Computed values

HSE06 on r2SCAN geometries run on low-density amorphous InGaZnO4 (4.75 g/cm³), In atom (bonded to 6 O at 2.14 to 2.29 Å), no defects, quench #8 (remark: such values missed their lab check, which had only other elements; a learned potential made the glass; the sign means little, as η is near 1) finished: ¹¹⁵In C_Q = -144 MHz